First-principles data

HfSHBr (R3m), sheet, 1 layer | HSE06+D3 (remark: doubtful) | electron affinity 3.9 eV
Co-Cu compound CoCu₃ (C2/m), (010) surface plane, 6.1 Å thick film | r2SCAN | density of states within about 0.2 eV of the Fermi level 0.424 states/eV per atom | spin polarisation near the Fermi level -27.22 % | largest spin moment on one atom 2.013 μB
FePtNi2 (I4/mmm), (100) surface, 5.5 Å film | PBEsol | surface energy 2.5 J/m²
InAl₅P₄Sb₂ (P3m1), Vac_Al⁰ (site 1 of 5), 48-atom simulation cell, with respect to the elemental phases | r²SCAN+SOC (remark: doubtful: it includes the strain energy of another functional's geometry) | defect formation energy 3.7 eV
cesium metaphosphate (Pnma), Vac_O⁰ (2-fold site), 40-site supercell | DD-RSH-CAM | calculated widest gap near the Fermi level 9.085 eV | calculated gap between filled and empty levels 9.085 eV
BaCu2Si (Pmmn) | HSE12s | density of states within about 0.4 eV of the Fermi level 0.275 states/eV per atom
BiSb₃S₂Se₄ (Pm) | r²SCAN+D3(BJ) | bulk modulus 25 GPa
Bi₂S₂Se, Br_Se in a sheet, 1 in every 7 substituted | r2SCAN | calculated widest gap near the Fermi level 1.338 eV | calculated gap between filled and empty levels 0.000 eV
yttrium iron telluride (Y₅FeTe₄) (I4/m) | HSE06 | calculated band gap 0.0 eV
Na₂ScO₆I(112̄0) surface (R3̄), 5.5 Å thick film | r²SCAN+D3(BJ) | electron affinity 3.9 eV
Sn₂GeSi(010) surface (P2₁/m), hydrogen-terminated film, 6.4 Å thick | PBEsol | ionization potential 4.7 eV
IrGe2 (C2/m), neutral Ge vacancy (site 3 of 3), 36-atom cell, Ge-rich | r²SCAN+SOC (remark: doubtful: it includes the strain energy of another functional's geometry) | defect formation energy 1.8 eV
Mg2AgF5 (Cmcm), neutral O interstitial, 48-atom cell, from the pure elements | PBEsol | defect formation energy 2.4 eV
Ir-Co-Ni compound IrCo₄Ni₂ (R3m), (112̄0) surface plane, 3.8 Å thick film | r2SCAN | surface energy 2.5 J/m²
nickel germanide (Ni₅Ge₃) (P6₃/mcm), Al_Ge, 1 in every 12 substituted | r2SCAN | lattice constant a 6.845 Å | lattice constant c 4.811 Å | mean distance from the doped site to its 9 nearest neighbours 2.448 Å | change in volume per atom -0.558 %
zirconium titanium germanide (ZrTiGe) (I4/mmm), (001) surface plane, 22.3 Å thick film | r2SCAN | density of states within about 0.2 eV of the Fermi level 0.999 states/eV per atom
Mg-Ta-Ir compound Mg₂Ta₂Ir₃ (R3̄m), Ta_Mg⁰, 28-atom simulation cell, with respect to the elemental phases | SevenNet-0 (machine-learned potential) | defect formation energy 1.4 eV
La-Pd-Cu-Al compound La₂Pd₃CuAl₄ (P4̄m2), Ni_Pd (4-fold site), 1 in every 12 substituted | OFR2 (remark: doubtful: it includes the strain energy of another functional's geometry) | substitution energy 0.8 eV
rubidium permanganate(001) surface (Pnma), 3.8 Å thick film | optPBE-vdW | electron affinity 5.1 eV
Ba₂Sr₂SeTe₃ (Cmmm) | r2SCAN | bulk modulus 34 GPa
lithium cadmium cobalt nitride (Li₂CdCoN₂) (Cm) | SevenNet-l3i5 (machine-learned potential) | volume 12 Å³ per atom
calcium lanthanum palladium arsenide (CaLaPd₅As₂) (P4/mmm) | r2SCAN | lattice constant a 4.336 Å | lattice constant c 8.845 Å
copper gold telluride (CuAu₂Te₄) (C2/m) | PBEsol | lattice constant a 12.85 Å | lattice constant b 4.245 Å | lattice constant c 7.374 Å | density 9.754 g/cm³ | mean distance to the nearest neighbour 2.723 Å | β of the conventional cell 125.0 °
La-Co-Ga compound La₃Co₂Ga₃ (C2/m), (010) surface plane, 10.9 Å thick film | r2SCAN | density of states within about 0.2 eV of the Fermi level 0.708 states/eV per atom